Simulation summary

Formula	Case	Theory	C-C bond distance at the defect site [Å]
3C-SiC	native carbon interstitial (C_{i}), 3C polytype, charge +1, D2 but nearly D2d symmetry	RPBE at r2SCAN's lattice	1.323